Crystal, Space group, System, Method, Result
LuY3H6 (lutetium yttrium hydride), "F-43m, cubic", -, DFT (r2SCAN), site magnetic moment (max.) 0.13 μ_B; spontaneous magnetization 0.11 T; Fermi-level spin polarization magnitude 18 %; energy advantage of parallel spin alignment over the best alternative arrangement 351 meV per magnetic atom
NaMn3Te4 (sodium manganese telluride), "P63/mmc, hexagonal", -, DFT (r2SCAN), ΔE_f -0.63 eV/atom
Rb2CuTi2F12 (rubidium copper titanium fluoride), "P21, monoclinic", -, r²SCAN+U, site magnetic moment (max.) 0.72 μ_B; spontaneous magnetization 0.00 T; energy advantage of parallel spin alignment over the best alternative arrangement -107 meV per magnetic atom
Na4Se4Si, "P-421c, tetragonal", metal: Na, r²SCAN+rVV10, "reduction limit V_red (vs. Na) 1.27 V; Q_red (first step, Na uptake) 61 mAh/g; anodic limit vs. Na 2.09 V; specific capacity for sodium removal in the first oxidation step 123 mAh/g"
TlSnI3, Cmcm, -, hybrid DFT (HSE06), computed E_g 2.01 eV
AlCdGdO6Ti, "Pc, monoclinic", -, r²SCAN+U, density ρ 6.82 g/cc; E_hull (compound itself excluded from the hull) 17 meV/atom
ZnMnF4 (zinc manganese fluoride), "I41md, tetragonal", -, a study of an altermagnet's splitting in HSE06 (with r²SCAN+U+rVV10's k-mesh correction), HSE06-calculated average altermagnetic (AM) splitting of opposite-spin bands 0.064 eV
Be2PN3, Cmc21, -, the RPA on formation and cohesion (on PBE's orbitals), RPA-calculated E_form -1.08 eV/atom; cohesive energy E_coh from ACFDT-RPA 5.11 eV/atom